At the r²SCAN level, Cu₄SiSnTe₆ in No. 8 shows an energy of formation of -0.1 eV per atom. At the vdW-DF2 level, an ultrathin sheet of CI₂Y₂ in No. 166 (1L) (remark: doubtful: it includes the strain energy of another functional's geometry) shows an energy of formation of -1.2 eV per atom. According to vdW-DF-cx, B₆MgSc₂ in No. 191 (remark: doubtful: it includes the strain energy of another functional's geometry) has an energy of formation of -0.7 eV per atom. At the mBEEF level, As₄MoNb in No. 10 (remark: doubtful: it includes the strain energy of another functional's geometry) shows an energy of formation of -0.4 eV per atom. According to vdW-DF3-opt2, MoTa₃W₂ in No. 10 (remark: doubtful: it includes the strain energy of another functional's geometry) has an energy of formation of -0.1 eV per atom. According to MACE-MPA-0 (machine-learned potential), Y3Au4Ga2 in C2/m has an energy of formation of -0.8 eV per atom. According to r2SCAN+rVV10, Ni3PtO8 in P-3m1 has an energy of formation of -0.8 eV per atom. According to PBEsol, MgAgAs-type LuPtSb has an energy of formation of -1.2 eV per atom. According to PBEsol, Co₅Pt₆W in No. 65 has an energy of formation of -0.1 eV per atom. According to r²SCAN, FeHf₆Sn₂ in No. 189 has an energy of formation of -0.3 eV per atom. According to vdW-DF2, GaInNi₄Zr₂ in No. 164 (remark: doubtful: it includes the strain energy of another functional's geometry) has an energy of formation of -0.3 eV per atom. According to vdW-DF3-opt2, B₂W in No. 166 (remark: doubtful: it includes the strain energy of another functional's geometry) has an energy of formation of -0.3 eV per atom. At the HSE06 level, As₄CaCu₄F₄Pb₃ in No. 107 shows an energy of formation of -1.1 eV per atom. At the PET-OMat-S (machine-learned potential) level, GaRhZr₄ in No. 97 shows an energy of formation of -0.5 eV per atom. According to rev-vdW-DF2, PdPt₄Ru in No. 123 (remark: doubtful: it includes the strain energy of another functional's geometry) has an energy of formation of 0.0 eV per atom. At the PBEsol level, CdO₆Sr₂Te in No. 12 shows an energy of formation of -2.0 eV per atom. At the PBEsol level, CoIn2 in I4/mcm shows an energy of formation of 0.0 eV per atom. At the PBEsol level, Ag₃CsSe₂ in No. 12 shows an energy of formation of -0.4 eV per atom. According to HSE06, FeGa₃Mg₂ in No. 194 (remark: doubtful: it includes the strain energy of another functional's geometry) has an energy of formation of -0.1 eV per atom. At the r²SCAN level, Ta5WRu4 in P4/mmm shows an energy of formation of -0.3 eV per atom. According to SCAN+rVV10, Ca₃Ga₂P₄ in No. 15 (remark: doubtful: it includes the strain energy of another functional's geometry) has an energy of formation of -1.0 eV per atom. According to r2SCAN+D3(BJ)-ATM, Cu₂RuY₈ in No. 12 has an energy of formation of -0.2 eV per atom. At the HSE06 level, AlC₂Fe₂GaLa₄ in No. 139 (remark: doubtful) shows an energy of formation of -0.2 eV per atom. According to HSE06, TiNb2Mo in Fm-3m (remark: doubtful: it includes the strain energy of another functional's geometry) has an energy of formation of 0.0 eV per atom.